First-principles data

[r2SCAN] orthorhombic Y3O4Br (space group No. 63): specific heat cv at 298 K = 0.401 kJ/(kg K)
[r2SCAN] cubic Sr2Ru2O7 (space group No. 227) (remark: has imaginary modes; may be too low, without LO-TO splitting): upper limit of the phonon spectrum = 701 cm-1
[HSE06+SOC] orthorhombic Pb2O3 (space group No. 63), p-type carriers: S (600 K, doping 1e+18 cm⁻³) = 767 uV/K, S (600 K, doping 1e+19 cm⁻³) = 569 uV/K, S (600 K, doping 1e+20 cm⁻³) = 374 uV/K, S (600 K, doping 1e+21 cm⁻³) = 195 uV/K
[r2SCAN+rVV10] Ag2Al2TeSe3 (space group C2), at 300 K: size of cubic forces relative to harmonic forces in per cent for classical thermal motion = 21, Γ_4ph as a percentage of Γ_total for heat-carrying phonons = 28, Wigner coherence term as a percentage of total κL = 17
[HSE06+SOC] Ba2BiSbO6 (space group R-3), electrons: S (300 K, doping 1e+18 cm⁻³) = -471 uV/K, S (300 K, doping 1e+19 cm⁻³) = -276 uV/K, S (300 K, doping 1e+20 cm⁻³) = -114 uV/K, S (300 K, doping 1e+21 cm⁻³) = -40 uV/K
[r2SCAN] tetragonal Nb5Pd4P4 (space group No. 87): elastic compliance sum S11 + S12 at 0 K = 4.10 1/TPa, elastic compliance S13 at 0 K = -2.11 1/TPa, elastic compliance S33 at 0 K = 5.35 1/TPa
[HSE06+SOC] TeOF2 (space group P21), electrons: S (600 K, doping 1e+18 cm⁻³) = -673 uV/K, S (600 K, doping 1e+19 cm⁻³) = -475 uV/K, S (600 K, doping 1e+20 cm⁻³) = -280 uV/K, S (600 K, doping 1e+21 cm⁻³) = -110 uV/K
[r2SCAN+rVV10] hexagonal Na3Sr3GaP4 (space group No. 186): Na c-axis RMS displacement at 298 K = 0.168 angstrom, r.m.s. amplitude of thermal vibration of Na transverse to the c-axis at T = 298 K = 0.146 angstrom, Sr c-axis RMS displacement at 298 K = 0.097 angstrom, r.m.s. amplitude of thermal vibration of Sr transverse to the c-axis at T = 298 K = 0.107 angstrom, Ga c-axis RMS displacement at 298 K = 0.098 angstrom, r.m.s. amplitude of thermal vibration of Ga transverse to the c-axis at T = 298 K = 0.088 angstrom